Calculated properties

Within DFT (r2SCAN), a (100)-cut slab of RhNi3 (about 8 Å thick ({0001} on the underlying hexagonal axes), with Co for the outermost Ni) is found to have a work function of 5.04 eV.
Within GFN1-xTB (tight binding), Ge3Si4C3 (Cm) is found to have a mean density of states in a window of roughly ±0.4 eV centred on EF of 0.210 states/eV per atom.
A (110)-oriented surface of Sr3MgIn2 (P4/mmm, No. 123) (8.6 Å film) was studied in vdW-DF-cx, where its mean density of states in a window of roughly ±0.2 eV centred on EF equals 0.951 states/eV per atom.
Within N12, Sn2Si5C (Pm) is found to have a mean density of states in a window of roughly ±0.4 eV centred on EF of 0.148 states/eV per atom.
The (010) surface of Cs2Al2P2S (C2/m) (9.9 Å film) was studied in hybrid DFT (HSE06), where its conduction band minimum below the vacuum level equals 1.74 eV.
Within DFT (r2SCAN), a Se substitutional on C (Se_C) (next to 3 Nb and 3 Ti) in TiNb3C2N2 (R3m, No. 160) (1 in 8) (remark: doubtful) is found to have an energy of substitution of 2.66 eV.
A neutral Si vacancy (V_Si) (site 2 of 3) in NbTi2Si3C6 (P3m1, No. 156) (48-atom cell, from the pure elements) was studied in DFT (PBEsol), where its defect formation enthalpy ΔHf equals 4.96 eV.
The (001) surface of Pd5S2 (C2/c) (5.3 Å film) was studied in hybrid DFT (HSE06), where its mean density of states in a window of roughly ±0.2 eV centred on EF equals 0.394 states/eV per atom.
Within DFT (r2SCAN), BaSrBi4S12 (C2/m, No. 12) is found to have a calculated E_gap of 0.33 eV.
Y3GeC (Pm-3m, No. 221) was studied in DFT-LDA, where its mean density of states in a window of roughly ±0.4 eV centred on EF equals 0.432 states/eV per atom.
The (11-20) surface of Ti4CP2N (P-3m1) (4.7 Å film) was studied in DFT (PBEsol), where its mean density of states in a window of roughly ±0.2 eV centred on EF equals 0.543 states/eV per atom.
Within DFT (PBEsol), a neutral Lu vacancy (V_Lu) in RbLuO2 (P63/mmc, No. 194) (32-atom cell, from the pure elements) is found to have a defect formation enthalpy ΔHf of 12.49 eV.